Simulation summary

| formula | case | method | remark | log10 θ_mol,eq (fractional, non-reactive) at 400 °C |
|---|---|---|---|---|
| OH-terminated amorphous SiO2 (4.1 OH nm⁻²) | MoO2Cl2 adsorbed on a full inhibitor layer of HCOOH (bound by HCOOH + OH* → CHO2* + H2O; 4.1 per nm²), 10 Pa gas pressure, 1.45 nm² cell | transition-state theory on HSE06-D3(BJ)//r2SCAN+rVV10 | not checked against measurements; one patch of a glass that a learned potential made; the slab has a lower form; with estimated vibrations | -5.9 |